Computed values

SiHCl$_{3}$* dissociating into SiHCl$_{2}$* and Cl* on Ru/Si-terminated RuSi (CsCl type) (110) precovered with 6.2 CO per square nanometre, slab area 0.97 × 10⁻¹⁴ cm² per cell
functional: harmonic transition-state theory on RPBE//rev-vdW-DF2
remark: DFT didn't follow the whole path
log₁₀ of the reaction probability per gas-surface collision at 300 °C, without blocking by the layer: -27.7

the gas-phase abstraction GeCl2 + GeH3 → GeCl + GeH3Cl
functional: ωB97M-V//ωB97X-D3(BJ)
enthalpy change of the reaction at 298 K: -2.4 kJ/mol
reaction free energy ΔG at 100 °C and 1 bar: 3.4 kJ/mol
reaction free energy ΔG at 200 °C and 1 bar: 5.0 kJ/mol
reaction free energy ΔG at 300 °C and 1 bar: 6.6 kJ/mol
reaction free energy ΔG at 400 °C and 1 bar: 8.2 kJ/mol

amorphous SiO$_{2}$ capped with amorphous Al$_{2}$O$_{3}$, O atom (bonded to 3 Al at 1.74 to 1.91 Å; 3.6 Å from the defect's centre; 1.5 Å into the amorphous Al2O3 from the interface) at an O vacancy with added 2 F (charge 0; 0.2 Å into the amorphous Al2O3 from the interface) in a stack
functional: r²SCAN ΔSCF on HSE06 geometries
remark: atoms' shifts narrowly missed their lab check; one small model of the interface
O 1s core-level shift (CLS) referenced to the same atom in the defect-free cell: -0.40 eV

β-Si3N4(0001) with 6.0 NH2 and 6.0 NH per nm², reaction N-SiMe(NMe2)2* + NH3 → N-SiMe(NH2)(NMe2)* + HNMe2 (co-reactant's ligand exchange; following N-H* + SiMe(NMe2)3 → N-SiMe(NMe2)2* + HNMe2; the grafted Si is bonded to one NH of the surface), 1.50 nm² cell
functional: transition-state theory on HSE06-D3(BJ)//r²SCAN+rVV10
remark: r2SCAN+rVV10 missed its lab check on barriers
log10 k for the surface reaction of the adsorbed reactant (k in s⁻¹, 300 °C): -3.5
log10 k for the surface reaction of the adsorbed reactant (k in s⁻¹, 400 °C): -1.4

reaction Ru(Me-amd)2* → Ru(CH3NC(CH3)NCH2)(Me-amd)* + H* on Ru(10-15), Me-amd: N,N'-dimethylacetamidinate
functional: r²SCAN+rVV10//rev-vdW-DF2
remark: this method puts whole depositions too far uphill
surface reaction energy ΔE, each adsorbate in its own cell: -0.34 eV

a free-standing (-111) film of 6 cation layers cut from monoclinic (P21/c) Hf0.5Zr0.5O2, Hf and Zr in alternate planes, with 2 H2O taken up on each face, doped with 2 La for Hf and 1 O vacancy per 44 Å² cell, dopants in the outermost cation layer at the face with the higher vacuum level before doping
functional: one-shot HSE06 on r²SCAN+rVV10 orbitals and geometries
remark: not checked against measurements; includes a lasting rearrangement of the host
La dissolution energy from hexagonal-phase La$_{2}$O$_{3}$, with monoclinic HfO$_{2}$ as by-product: -0.215 eV per La

Ta2N (space group P-31m), dissolved K, rich limits set by the pure elements or spontaneous vacancies, ignoring other compounds
functional: RPBE on r²SCAN geometries
remark: the same calculation in r2SCAN missed its lab check
equilibrium activation energy for diffusion by the Ta vacancy mechanism, relative to its most stable site (Ta-rich limit): 5.60 eV
activation energy for Ta-vacancy-mediated diffusion at equilibrium under N-rich conditions, referenced to the most stable site: 4.42 eV

GaN (gallium nitride), point defect $\mathrm{W_{Ga}}$, q = +1, S = 1, approx. C3v
functional: DD-PBE0 on HSE06 geometries
total net spin on gallium atoms: 0.19 electrons
total net spin on nitrogen atoms: 0.38 electrons
total net spin on tungsten atoms: 1.43 electrons

monoclinic ZrO$_{2}$, point defect $\mathrm{Tc_{Zr}}$, spin magnetic moments of 2 and 1 μB in charge states -3 and -4, respectively, metastable in charge state -3
functional: HISS
remark: one charge is never the lowest (negative U); such values missed their lab check
vertical optical transition energy for electron ionization at q = -4: 2.01 eV

amorphous SiO$_{2}$ surface with an F coverage of 4.1 nm⁻², ligand transfer F* + GaCl3 → Cl* + GaFCl2, which hands Cl to a top Si atom (originally bonded to 3 O and 1 F), periodic surface cell, 1.45 nm² in area
functional: HSE06-D3(BJ)//r²SCAN+rVV10
remark: not checked against measurements; one patch of a glass that a learned potential made; the surface is metastable, as it has a lower form
pre-reaction adsorption energy, negative for a bound state: -0.75 eV
overall reaction energy, separated reactants to separated products: 0.89 eV
energy change from the separated reactants to the products as adsorbed, desorption not included: -0.07 eV
energy to desorb the gaseous product: 0.96 eV

otherwise clean AlAs(001)-c(4×4)β, reaction C(CH3)3* → H* + CH2C(CH3)2(g) (β-hydride elimination; the group's β H atom goes to a surface As atom that is two bonds from its site) at the two atoms of one dimer (As-C(CH3)3 and bare As), the block's central dimer, A$_{cell}$ = 1.28 nm²
functional: rev-vdW-DF2//r²SCAN+rVV10
remark: not checked against measurements
reaction energy including product desorption: 1.19 eV
ΔE$_{rxn}$ (adsorbed products, before desorption): 0.87 eV
desorption energy of the volatile product: 0.32 eV

an adlayer of atomic H on Al-terminated D023-ZrAl3(110), 1.47 nm² cell
functional: optB88-vdW//rev-vdW-DF2
remark: not checked against measurements
integral formation energy per adsorbate at 0.7 nm⁻², referred to gaseous H$_{2}$: -0.28 eV
integral formation energy per adsorbate at 4.1 nm⁻², referred to gaseous H$_{2}$: -0.25 eV
integral formation energy per adsorbate at 6.1 nm⁻², referred to gaseous H$_{2}$: -0.22 eV
integral formation energy per adsorbate at 8.2 nm⁻², referred to gaseous H$_{2}$: -0.21 eV
integral formation energy per adsorbate at 12.2 nm⁻², referred to gaseous H$_{2}$: -0.13 eV
integral formation energy per adsorbate at 20.4 nm⁻², referred to gaseous H$_{2}$: -0.08 eV

N$_{2}$H$_{4}$ on 1 ML H-capped Si(110) (one H atop each top Si), non-dissociative adsorption, θ = 0.80 nm⁻²
functional: ωB97M-V//r²SCAN+rVV10
remark: not checked against measurements
E$_{slab}$+ads − E$_{slab}$ − E$_{ads}$,free: -0.30 eV

HfZrO4 (space group Pc), C on O's site next to C on O's site, polar orthorhombic phase, Hf and Zr in alternate (001) planes, charge -1, spin 1/2, on the O site with 2 Hf and 2 Zr at a mean 2.19 Å and the O site with 2 Hf and 2 Zr at a mean 2.19 Å, about C1 symmetry, nucleus: Zr with 6 O at 2.04 to 2.76 Å and 2 C at 2.17 to 2.21 Å, 2.21 Å from the atom with the most spin
functional: PBEsol on HSE06 geometries
remark: not checked against measurements; this charge is never the stable one
⁹¹Zr quadrupole coupling constant C$_{Q}$: 72.4 MHz

Au-Al compound AuAl$_{2}$ (space group Fm-3m), free-standing 1.16 nm diameter [110] nanowire, periodic Al$_{16}$Au$_{9}$ cell of 25 atoms, current parallel to the wire, at 300 K
functional: DFT (r2SCAN)
remark: not checked against measurements
ballistic conductance: 9.04 G₀
ballistic conductance per unit cross-sectional area: 0.660 ×10¹⁵ S/m²
ballistic conductance per unit area normalised by its bulk value: 0.926
electrical conductivity normalized to the bulk value for the same constant relaxation time: 0.598

bare TiN(100), surface Ti atom (bonded to H and 5 N; 0.1 Å below the adsorbate-free surface's top heavy atom; one of 2 alike) beside intact adsorbed SiH3Cl, coverage 0.86 per nm²
functional: PBEsol ΔSCF on r²SCAN+rVV10 geometries
remark: its lab check passed, but had no case like this; at best metastable, as a reacted form is lower
ΔE$_{B}$(Ti 2p3/2) relative to the substrate line: -0.03 eV

amorphous In-Zn oxide (In:Zn = 1:1), O atom (neighbours In at 2.14 Å (which has 5 O), In at 2.15 Å (4 O), In at 2.16 Å (4 O); 1.53 Å from the defect) at an O vacancy (charge +2; the missing O was bonded to 4 In; nearest metals In at 1.7 Å, In at 2.5 Å, In at 2.7 Å, In at 2.7 Å and Zn at 3.5 Å)
functional: DFT (r2SCAN)
remark: not checked against measurements; a learned potential made the glass; the structure isn't a minimum in HSE06; without the cell's charged background, about 0.2 eV higher per unit of positive charge; with the core hole its sign may differ
initial-state O 1s core-level binding energy shift relative to the O average in the defect-free film: 0.79 eV
ΔE$_{B}$(O 1s, initial state) with respect to the same site in the defect-free cell: 0.92 eV

additional silver atom in the amorphous HfSiO$_{4}$ matrix, charge 0 e, most stable site in each amorphous cell, cell-averaged
functional: DFT (r2SCAN)
remark: this method missed its lab check; a learned potential made the glass; an electronic state is unsure
d$_{NN}$ of Ag: 2.47 Å

cubic BN, point defect $\mathrm{Li_{B}}$
functional: DD-RSH-CAM
ZPL (e⁻ capture at q = -1): 4.37 eV
relaxation energy E$_{rel}$ (electron capture, initial charge -1): 0.62 eV
mean phonon energy of the q → q − 1 electron-capture transition with q = -1: 136 meV
lower bound on the Huang–Rhys factor S for electron capture in charge state -1: 4.6
classical barrier height E$_{b}$ for radiationless electron capture at defect charge -1: 5.69 eV
PL peak position for radiative electron capture by the -1 charge state: 3.75 eV

H diffusion along the Σ5 (001) twist grain boundary in bcc Mo
functional: RPBE
remark: the same calculation in r2SCAN missed its lab check
relative energy of substitutional H, referenced to the most stable H state there: 1.41 eV
interstitial hydrogen energy relative to the most stable hydrogen state there: 0.00 eV

p(2×2) asymmetric-dimer phase of clean Si$_{0.5}$Ge$_{0.5}$(100), Si atom (bonded to H and 3 C) of intact adsorbed SiHMe3, adsorbed at a surface density of 0.82 × 10¹⁴ per cm²
functional: HSE06 ΔSCF on r²SCAN+rVV10 geometries
remark: its lab check passed, but had no case like this; one random arrangement of the alloy; less sure, as electrons probably drifted into a level that the hole pulls down
binding energy E$_{b}$ of the silicon 2p3/2 level with respect to the vacuum level of the surface without adsorbates (calibrated to one measured line): 105.91 eV
ΔE$_{B}$(Si 2p3/2) relative to the substrate line: 1.68 eV

Mo at the Σ9 symmetric tilt GB in bcc W with boundary plane (114) and tilt axis [1-10], on W sites, solute coverage 1.17 atoms/nm²
functional: r²SCAN + Landauer transport
remark: this method missed its lab check on pure metals' clean boundaries; may not be converged
additional specific resistance due to the solute: 0 fΩ m²
area-specific resistance: 1.32 fΩ m²
mean electron reflection probability: 53.5 %
Landauer conductance per unit area: 0.4047 ×10¹⁵ S/m²

reaction SiN(CH3)2* → N(CH3)2* + Si* on Sc/Si-terminated ScSi(010) (axes c < a < b)
functional: r²SCAN+rVV10//rev-vdW-DF2
remark: not checked against measurements
surface reaction energy ΔE, each adsorbate in its own cell: -0.54 eV

gas-phase abstraction reaction between Ir(Me-amd)(CO)$_{2}$ and NH$_{2}$ producing Ir(CH$_{3}$NC(CH$_{3}$)NCH$_{2}$)(CO)$_{2}$ plus NH$_{3}$, Me-amd: N,N'-dimethylacetamidinate
functional: transition-state theory with Eckart tunneling on PBE0-D3(BJ)//ωB97X-D3(BJ)
remark: not checked against measurements; overstated, as the saddle lies below the reactants
log10 k at 100 °C (high-pressure limit, k in cm³ molecule⁻¹ s⁻¹): -11.6
log10 k at 200 °C (high-pressure limit, k in cm³ molecule⁻¹ s⁻¹): -12.2
log10 k at 300 °C (high-pressure limit, k in cm³ molecule⁻¹ s⁻¹): -12.5
log10 k at 400 °C (high-pressure limit, k in cm³ molecule⁻¹ s⁻¹): -12.8